Computed values

| crystal | space group | case | experiment | method | remark | result |
|---|---|---|---|---|---|---|
| ScNbC2 (scandium niobium carbide) | No. 166 | (11-20) surface, 6.4 Å thick film | - | PBEsol | doubtful | density of states within about 0.2 eV of the Fermi level 0.192 states/eV per atom |
| HfMoC (hafnium molybdenum carbide) | No. 156 | (11-20) surface, 4.7 Å thick film | - | RPBE | - | density of states within about 0.2 eV of the Fermi level 0.628 states/eV per atom |
| HfZrH4 | C2/m | (010) surface, 3.5 Å film | - | r2SCAN+rVV10 | - | density of states within about 0.2 eV of the Fermi level 0.416 states/eV per atom |
| Mn2FeSn | Ama2 | (100) surface, 4.3 Å film | - | LDA | - | density of states within about 0.2 eV of the Fermi level 1.072 states/eV per atom; spin polarisation near the Fermi level -50.99 %; largest spin moment on one atom 3.784 μB |
| Co-Ir compound CoIr2 | No. 164 | (0001) surface, 12.7 Å thick film | - | PBEsol | - | density of states within about 0.2 eV of the Fermi level 1.304 states/eV per atom; spin polarisation near the Fermi level -14.78 %; largest spin moment on one atom 1.543 μB |
| Ba2PtAuAs2 (barium platinum gold arsenide) | No. 187 | (11-20) surface, 6.6 Å thick film | - | PBEsol | - | density of states within about 0.2 eV of the Fermi level 0.731 states/eV per atom |
| WSi2 (tungsten silicide) | - | (110)-cut slab, approximately 11 Å thick | - | SCAN | - | density of states within about 0.2 eV of the Fermi level 0.396 states/eV per atom |
| Fe3Si | Fm-3m | - | ordered moment 2.3 μB (DO3, for Fe, B site, neutron diffraction) | PBE | - | density of states within about 0.2 eV of the Fermi level 0.782 states/eV per atom; mean Fermi velocity 2.404 10⁵ m/s; spin polarisation near the Fermi level -2.98 %; largest spin moment on one atom 2.479 μB |
| (100)-oriented HfTiGeSi3 surface | No. 5 | 4.3 Å thick film | - | PBE | doubtful | density of states within about 0.2 eV of the Fermi level 0.615 states/eV per atom |
| YSc | P-6m2 | (11-20) surface, 10.3 Å film | - | PBE | - | density of states within about 0.2 eV of the Fermi level 2.003 states/eV per atom |
| Ag-Cu-Al compound AgCuAl2 | - | (110)-cut slab, roughly 8 Å in thickness, outermost Ag sites occupied by Au | - | PBE | doubtful | density of states within about 0.2 eV of the Fermi level 0.340 states/eV per atom |
| (10-10)-oriented Hf3CN2 surface | No. 164 | 11.0 Å thick film | - | PBE | - | density of states within about 0.2 eV of the Fermi level 0.251 states/eV per atom |